DFT results

Within DFT-PBEsol, the Al_{Ni} defect in ε-nickel nitride (1/18 substitution) is found to have an energy of substitution of -0.71 eV.